DFT results

Task: estimate the PBE0-D3(BJ)//ωB97X-D3(BJ) result for the gas-phase formation of NbHBr₄ and SiHBrCl₂ from NbBr₅ and SiH₂Cl₂ via ligand exchange (remark: not checked against measurements).
Answer: 298 K activation enthalpy for the singlet channel measured from the separated-reactant asymptote 49.4 kJ/mol

Q: What does r2SCAN give for an O atom (neighbours Ga at 1.85 Å (which has 4 O), Ga at 1.91 Å (5 O), Ga at 2.00 Å (5 O)) in a-GaZnO (Ga:Zn = 5:1) (undefected host, quenched structure no. 4) (remark: not checked against measurements; a learned potential made the glass)?
A: The initial-state ΔBE(O 1s) vs. the O mean in the defect-free film is -0.20 eV.

Task: estimate the r2SCAN on r2SCAN+rVV10 geometries result for an O atom (bonded to Mo) of intact adsorbed MoOCl4 on bare anatase TiO2(101) (coverage 0.86 per nm²) (remark: partly dissociated, with a bond stretched by over 18%; at best metastable, as a reacted form is lower).
Answer: atoms-in-molecules (AIM) charge on O in the ground state -0.66 e, Bader charge of O with the core hole (hole charge included) -0.47 e and increase in the adsorbate's Bader electron population with the core hole (an overestimate of the charge transfer) 0.31

Q: What does HSE06 give for an O vacancy with added H near the interface of Al2O3 on GaN(0001) (1.1 Å into the amorphous Al2O3 from interface 1, the Ga face, (0001), of GaN against Al2O3) (remark: one site in one model; the passivant doesn't stay bonded at the defect)?
A: The net spin magnetic moment in charge state +2 is 1 Bohr magnetons, the closest-neighbor bond length of the H atom, to O, charge state +2 is 0.964 Å, the IAO charge on the hydrogen atom (q = +2) is 0.38 e and the maximum on-site spin moment from Hirshfeld partitioning, on Ga, charge state +2 is 0.41 Bohr magnetons.

Q: What does ωB97X-D3(BJ) give for gaseous Pt(CO)3(NMe3)⁺ (doublet, cation of: tricarbonyl(trimethylamine)platinum)?
A: The Hirshfeld charge q(Pt) is 0.31 e, the minimum Hirshfeld charge on a single CO ligand is 0.11 e, the highest Hirshfeld charge on any carbonyl ligand is 0.12 e, the net Hirshfeld charge on the coordinated trimethylamine is 0.35 e, the Hirshfeld spin population on the Pt atom is 0.47 and the lowest Hirshfeld spin population among the carbonyl ligands is 0.13.

Q: What does r2SCAN give for solute Ag atoms in Nb₄N₃ (I4/mmm, No. 139) (Δμ_i ≤ 0 and vacancy E_f ≥ 0 as the only bounds on the rich limits, no limits from other compounds) (remark: not checked against measurements)?
A: The activation energy for interstitial diffusion at equilibrium under Nb-rich conditions, referenced to the most stable site is 5.95 eV and the activation energy for interstitial diffusion at equilibrium under N-rich conditions, referenced to the most stable site is 7.58 eV.

Q: What does DD-r2SCAN give for Ga on As's site in zinc-blende GaAs (F-43m) (net spin 1 μB at charge -1 and 0 μB at charge -2)?
A: The mass-weighted structural difference ΔQ = (Σ m_i ΔR_i²)^½ between charge states -1 and -2 is 2.30 amu^½ Å and the largest atom displacement on changing charge state, -1/-2 is 0.10 Å.

Q: What does r2SCAN+rVV10 give for a wurtzite-phase Zn₀.₆₇Mg₀.₃₃O (0001) layer between two grounded N-terminated HfN (111) contacts (single-domain film 8 cation planes thick, atomically sharp contacts, less abundant cation ordered in zigzag chains, rock-salt HfN strained to match the film, interface at the tail of the polarization vector) (remark: not checked against measurements; an electrode reconstructed)?
A: The distance between the film's outermost cation plane and the first electrode plane is 3.05 Å, the buckling of the interfacial electrode plane is 0.06 Å, the areal charge density σ of the nearer electrode half from Bader analysis is 3.53 e/nm², the avg. Bader charge, outermost film O is -1.39 e and the z(outermost O) − z(outermost cations) in the film (z pointing outward) is 0.57 Å.

Q: What does r2SCAN give for Tc on Si's site in β-Si3N4 (P63/m) (net spin 1 μB at charge 0 and 0 μB at charge -1) (remark: this method missed its lab check)?
A: The charge-state transition level (0/1−) referenced to the VBM is 2.62 eV and the charge-state transition level (0/1−) under the CBM is 2.37 eV.

Q: What does PBEsol ΔSCF on HSE06 geometries give for an O atom (bonded to 2 Al at 1.74 to 2.12 Å and 1 Hf at 1.99 Å; 0.5 Å into the amorphous Al2O3 from the interface) in a stack of amorphous HfO₂/amorphous Al₂O₃ heterostructure (remark: atoms' shifts narrowly missed their lab check; one small model of the interface)?
A: The ΔBE(O 1s) vs. the amorphous Al₂O₃ interior mean is 0.07 eV, the O 1s binding-energy shift in the initial-state approximation, referenced to the mean line inside the amorphous Al₂O₃ layer is 0.43 eV and the screening contribution to the O 1s binding energy shift relative to the average in the amorphous Al₂O₃ interior is -0.36 eV.

Task: estimate the DD-r2SCAN + one-dimensional multiphonon theory with HSE06 coupling result for Re(In) in bixbyite In₂O₃ (In site with O coordination number 6 and average bond distance 2.18 Å, supercell moment 2 μB for charge +2, 3 μB for charge +1, metastable atomic arrangement for charge +2) (remark: from an extrapolated curve; other routes probably dominate; such values missed their lab check badly, and real capture can be far faster).
Answer: σ_n(T = 300 K) for direct multiphonon capture of an electron at a defect of charge +2 4.8e-17 cm²

Task: estimate the HSE06 on r2SCAN+rVV10 geometries result for (Be, Ti)-codoped w-GaN with Be on 12.5% and Ti on 12.5% of cation sites (zero stress, one Ga₃₆Be₆Ti₆N₄₈ special quasirandom structure (SQS)) (remark: this method missed its lab check).
Answer: theoretical E_g (counting any defect levels) 2.71 eV

Q: What does ωB97X-D3(BJ) give for the post-reactive complex for TaCl₅ + Ga(CH₃)₃ → Ta(CH₃)Cl₄ + Ga(CH₃)₂Cl (ligand exchange, gas phase) (spin singlet)?
A: The gallium–chlorine distance for the bond that the reaction forms is 2.39 Å and the bond order (Mayer) of the Ga–Cl bond formed on going from reactants to products is 0.47.

Q: What does harmonic transition-state theory on r2SCAN+rVV10//rev-vdW-DF2 give for the reaction Al(C2H5)(EtCp)* → Al(C2H5)* + (EtCp)* on Al/Ru-terminated RuAl(110) (remark: the same calculation in rev-vdW-DF2 missed its lab check on barriers; an adsorbate's ring lies on the surface, and has nearly left its metal; the slab's lower magnetic state isn't used)?
A: The log₁₀ of the forward rate constant k_f (s⁻¹) at 200 °C is 9.7, the log₁₀ of the forward rate constant k_f (s⁻¹) at 300 °C is 10.4 and the log₁₀ of the forward rate constant k_f (s⁻¹) at 400 °C is 10.8.

Q: What does r2SCAN+rVV10 give for tetragonal P42/nmc Hf₀.₇₅Zr₀.₂₅O₂ with Mg substituting 3.12% of the cation sites and charge-compensating vacancies on 1.56% of the O sites (zero stress, one Hf₂₃Zr₈MgO₆₃ special quasirandom structure (SQS))?
A: The effective coordination number around Mg is 4.9, the average bond length l_av of Mg is 2.087 Å, the effective coordination number around Hf is 6.6, the average bond length l_av of Hf is 2.135 Å, the effective coordination number around Zr is 6.7 and the average bond length l_av of Zr is 2.157 Å.

Task: estimate the rev-vdW-DF2 on r2SCAN+rVV10 geometries result for one H atom on free-standing monolayer h-BN with a four-atom hole (one N and its three neighbours) whose 6 rim atoms each carry one H (at its landing site).
Answer: total spin magnetic moment 1 Bohr magnetons

Task: estimate the r2SCAN on r2SCAN+rVV10 geometries result for a surface Ge atom (bonded to 3 Ge, and to C of the adsorbate; 0.5 Å below the adsorbate-free surface's top heavy atom; one of 2 alike) beside intact adsorbed C2H4 on adsorbate-free Ge(100) with buckled Ge-Ge dimers in a p(2×2) arrangement (0.78 nm⁻² coverage).
Answer: atoms-in-molecules (AIM) charge on Ge in the ground state 0.27 e, Bader charge of Ge with the core hole (hole charge included) -0.05 e and difference between the highest and lowest initial-state Ge 3d5/2 shifts of like atoms 0.22 eV

Task: estimate the HSE06 (partly with r2SCAN force constants) + T-matrix result for the O vacancy in argutite (GeO₂) (net charge +2 e) (remark: not checked against measurements; the defect's scattering is probably a little low; a charged defect's resonance can depend on the cell's size; a lower structure may have been missed; this charge state may not be the stable one).
Answer: lowest resonant phonon-scattering frequency, sharp or broad, from the scattering phase shifts 4.2 THz

Task: estimate the B3LYP-D4/C-PCM result for Si–Si oxidation by HO₂⁻(aq) in silicon modeled as the Si(SiH₃)(OH)₂-SiH₃ cluster (multi-step oxidation in 1 M etchant, no added explicit water molecules) (remark: this method missed its lab check; with so few waters the barrier may be far off).
Answer: increase in Gibbs energy at 25 °C across the pair of points setting the barrier in ωB97M-V 37.3 kJ/mol

Q: What does LAK ΔSCF on r2SCAN geometries give for the metal atom (of those within 4 Å) whose 1s level changes most at an O vacancy (charge +2) in amorphous In-Ga-Zn oxide (In:Ga:Zn = 3:2:1) (remark: not checked against measurements; a learned potential made the glass; without the cell's charged background, about 0.2 eV higher per unit of positive charge; most sites include a lasting rearrangement of the glass)?
A: The average Zn 2p chemical shift at 9 zinc sites from the mean zinc binding energy in the defect-free film is 0.54 eV, the Zn 2p XPS binding-energy shift from the element's average in the defect-free film (lowest of 9 sites occupied by Zn) is -0.01 eV, the shift in Zn 2p core-electron binding energy (ΔCEBE) from the Zn average of the film without defects, maximum of 9 zinc sites is 1.38 eV, the site-averaged Zn 2p CLS in 3-fold oxygen coordination (4 sites, site BE minus mean Zn BE in the defect-free film) is 0.76 eV and the site-averaged Zn 2p CLS in 4-fold oxygen coordination (4 sites, site BE minus mean Zn BE in the defect-free film) is 0.41 eV.

Q: What does ωB97X-D3(BJ) give for the Pt(CH₂CHCH₂)₂ + CH₃SH → Pt(CH₂CHCH₂)(CH₃S) + CH₃CHCH₂ protolysis transition state in the gas phase (via the spin-singlet route)?
A: The length of the breaking Pt–C bond is 2.19 Å, the Mayer bond order (MBO) of the Pt–C bond being broken is 0.75, the length of the breaking H–S bond is 1.60 Å, the Mayer bond order (MBO) of the H–S bond being broken is 0.53, the length of the developing platinum–sulfur bond is 2.31 Å and the BO_Mayer(Pt–S) of the forming bond is 0.72.

Q: What does TASK on r2SCAN geometries give for In2O3 (Ia-3) with Mo on 6.25% of the In sites (1.9×10²¹ cm⁻³) (periodic array of neutral dopants, site beside 6 O, at the undoped r2SCAN lattice, site symmetry -3, no spin-orbit coupling) (remark: not checked against measurements; another form is close in energy, and other methods may prefer it)?
A: The centroid of the minority-spin Mo d resonance in the conduction band, measured from the valence band maximum is 6.33 eV, the E_min − E_VBM of the minority-spin Mo d level in the conduction band is 5.93 eV, the top of the minority-spin-channel Mo d band inside the conduction band, referenced to the VBM is 7.29 eV, the degree of filling of the minority-spin molybdenum d impurity level lying in the conduction band is 0.0 % and the fraction of the minority-spin Mo d conduction-band state localized on Mo is 57 %.

Q: What does r2SCAN-D4//ωB97X-D3(BJ) give for the gas-phase protolysis VOCl3 + N2H4 → VO(NH2NH)Cl2 + HCl (remark: the same calculation in ωB97M-V missed its lab check on transition metals' reaction enthalpies)?
A: The ΔH_r(T = 298 K) is -15.2 kJ/mol.

Task: estimate the PBEsol ΔSCF on r2SCAN+rVV10 geometries result for a surface Ta atom (bonded to 5 N, and to F of the adsorbate; 0.6 Å below the adsorbate-free surface's top heavy atom; one of 3 alike) beside intact adsorbed WF6 on structurally distorted (100)-oriented cubic TaN with a bare surface (0.65 nm⁻² coverage) (remark: its lab check passed, but had no case like this; the thin slab distorts; the surface is metastable, as it has a lower form; a lower magnetic state wasn't used; the slab is probably too thin, so it may be 0.4 eV off; its calibration, in a metal, may not carry over; a bond of the surface opens).
Answer: Ta 4f7/2 core-level binding energy relative to E_F (calibrated against one experimental peak) 23.93 eV

Task: estimate the optB88-vdW//rev-vdW-DF2 result for the reaction CoCp(CO)* → Co(CO)* + (Cp)* on Co/Si-terminated CoSi2(110) (remark: this method puts whole depositions too far uphill).
Answer: reaction energy with each species adsorbed separately -0.63 eV

Q: What does DD-RSH-CAM give for Pdᵢ in ceria (CeO₂) (Fm-3m, No. 225) (remark: a lower state may be missing; less sure for a partly filled d or f shell; r2SCAN misplaces the host's 4f levels; this method missed its lab check)?
A: The charge-state transition level (0/1−) referenced to the VBM is 3.55 eV and the charge-state transition level (0/1−) under the CBM is 1.58 eV.

Task: estimate the r2SCAN result for an O atom (bonded to 1 In, 1 Ga and 1 Zn; 2.83 Å from the defect) at an O vacancy with one H 3.8 Å away (charge -1; as H on metal; the missing O was bonded to 3 Ga; the metals nearest to the vacant site are Ga at 1.4 Å, In at 2.1 Å, Zn at 2.4 Å, Ga at 3.3 Å and Ga at 3.4 Å) in amorphous In-Ga-Zn oxide (In:Ga:Zn = 1:3:2) (remark: such values missed their lab check; a learned potential made the glass; metals trap two of the electrons, and in HSE06 such forms are almost never as stable as charge +1).
Answer: ¹⁷O quadrupole coupling constant (C_Q) 4.86 MHz and asymmetry parameter of the nuclear quadrupole interaction 0.18

Q: What does HSE06 on r2SCAN+rVV10 geometries give for 2H-phase MoS₂ (P63/mmc) with 3.12% Nb-for-Mo substitution (dopant concentration 5.8×10²⁰ cm⁻³) (periodically doped bulk layered solid, neutral dopants, cell held at the pristine r2SCAN+rVV10 size and shape, no spin-orbit interaction) (remark: this method missed its lab check)?
A: The theoretical bandgap shift upon doping, measured between the host-like band edges is -0.089 eV.

Task: estimate the PBEsol result for carbon hopping between interstitial positions in θ-Al₂O₃ (path: the lowest for long-range travel along one line, charge -2) (remark: not checked against measurements).
Answer: lowest eigenvalue of the saddle-point elastic dipole tensor relative to the orientation-averaged ground state (positive for lattice expansion) -12.5 eV, middle eigenvalue of ΔP = P_saddle − ⟨P_ground state⟩, with ⟨ ⟩ the average over orientations (positive for lattice expansion) -2.8 eV and highest principal value of the activation elastic dipole tensor (saddle point minus orientation-averaged ground state, positive for expansion) 3.4 eV

Task: estimate the DD-PBE0 on HSE06 geometries result for Beᵢ in Si (charge +1, spin 1/2, about D3d symmetry, nucleus: Si with 4 Si at 2.35 to 2.36 Å, 5.25 Å from the atom with the most spin, mean of 6 alike) (remark: the isotropic part lacks core polarization).
Answer: Si-29 contact hyperfine constant -9.52 MHz and silicon-29 dipolar hyperfine coupling constant (A∥ − A_iso)/2 -0.33 MHz

Q: What does dielectric-dependent range-separated hybrid r2SCAN give for the Cl adatom defect in free-standing monolayer BiOCl (remark: the same atoms are lower as another defect; such values missed their lab check)?
A: The charge-state transition level (1+/0) referenced to the VBM is 0.89 eV, the charge-state transition level (1+/0) under the CBM is 4.04 eV and the vacuum-aligned ε(+1/0) is -7.92 eV.

Task: estimate the DD-PBE0 on HSE06 geometries result for the (La(Zr)–Hᵢ) defect complex in baddeleyite (ZrO₂) (charge -1, spin 1/2, about C1 symmetry, nucleus: Zr with 7 O at 2.14 to 2.23 Å and 1 H at 2.37 Å, with the most spin) (remark: hardly checked against measurements for such a metal; this charge is never the stable one; much of the isotropic part may be the PAW potential's error; the isotropic part is numerically unsure by about 3 MHz; the orbital term is left out, and may be large; the isotropic part lacks core polarization).
Answer: isotropic ⁹¹Zr HFCC 65.8 MHz